Computed values

Sn2PdRhLa (102) in P2_1/m was studied in r2SCAN, where its surface energy γ equals 1.08 J/m^2.

GaIn3LiP3TeS (001) in P2 was studied in r2SCAN+rVV10 (remark: may be polar), where its surface energy γ equals 0.90 J/m^2.

The (0001) surface of HfI2 in P63/mmc was studied in r2SCAN+rVV10, where its surface energy γ equals 0.16 J/m^2.

Within r2SCAN, rock-salt SnSe (311) (remark: perhaps lowered by a distortion) is found to have a surface energy γ of 0.18 J/m^2.

Within r2SCAN, HfY2O5 (310) in C2/c is found to have a surface energy γ of 0.99 J/m^2.

Within r2SCAN, InCu2BS4 (102) in I-4 is found to have a surface energy γ of 0.48 J/m^2.

Within r2SCAN+rVV10, ordered Hg0.25Cd0.75Te (110) in P-43m is found to have a surface energy γ of 0.34 J/m^2.

Within r2SCAN+rVV10, ZrBiYO5 (10-14) in R3m (remark: may be polar) is found to have a surface energy γ of 0.92 J/m^2.

Within r2SCAN, Hf3MgB8 (112) in Pmmm is found to have a surface energy γ of 2.72 J/m^2.

PtB (21-32) in P6_3/mmc was studied in r2SCAN (remark: perhaps lowered by a distortion), where its surface energy γ equals 0.45 J/m^2.

Rb3BSe3 (10-11) in P6_3/m was studied in r2SCAN, where its surface energy γ equals 0.18 J/m^2.

The (21-31) surface of Ti3Ru3As2P in P-62m was studied in r2SCAN+rVV10, where its surface energy γ equals 2.01 J/m^2.

Within r2SCAN, the (001) surface of NaSrCaGeN3 in C2/m (remark: may be polar) is found to have a surface energy γ of 1.77 J/m^2.

Bi2Mg3 (110) in Ia-3 was studied in r2SCAN, where its surface energy γ equals 0.44 J/m^2.

Within r2SCAN+U, the (100) surface of Li2MnF4 in P4122 is found to have a surface energy γ of 0.61 J/m^2.

Within r2SCAN, ordered Hf0.5Zr0.5N (10-10) in P6_3/mmc is found to have a surface energy γ of 2.19 J/m^2.

Fe16MnTi7Si8 (112) in I4mm was studied in r2SCAN, where its surface energy γ equals 2.60 J/m^2.

Cs2TeSeS (11-1) in Cc was studied in r2SCAN+rVV10, where its surface energy γ equals 0.28 J/m^2.

alpha-ThSi2-type LaSi2 (105) was studied in r2SCAN, where its surface energy γ equals 0.75 J/m^2.

Co4Mn (01-18) in R-3m was studied in r2SCAN, where its surface energy γ equals 2.45 J/m^2.

AlMg2Y2LiB12 (010) in Pmm2 was studied in r2SCAN, where its surface energy γ equals 2.11 J/m^2.

beta-WB (010) in Cmcm was studied in r2SCAN, where its surface energy γ equals 2.61 J/m^2.

NiPrLaN2 (210) in Pnma (nonmagnetic calculation) was studied in r2SCAN, where its surface energy γ equals 0.92 J/m^2.

YNa2S2 (0001) in P-3m1 was studied in r2SCAN, where its surface energy γ equals 0.26 J/m^2.